a-InGaZnO4 (low density, 5.24 g/cc), In atom (with a share of the trapped electrons; neighbours O at 2.11, 2.15 and 2.18 Å; nearest metal Zn at 2.60 Å; 2.73 Å from the defect) at interstitial H (charge -1; as a hydroxyl; nearest metals Ga at 2.5 Å, Zn at 2.5 Å, In at 2.7 Å, Zn at 3.0 Å and In at 3.1 Å) by HSE06 ΔSCF on r2SCAN geometries (remark: not checked against measurements; a learned potential made the glass; it may ionize in a larger cell; metals trap two of the electrons, and in HSE06 such forms are almost never as stable as charge +1; includes a lasting rearrangement of the glass; without the cell's charged background, about 0.2 eV higher per unit of positive charge) -> core-level In 3d binding-energy shift (relative to its element's mean in the defect-free film) -0.77 eV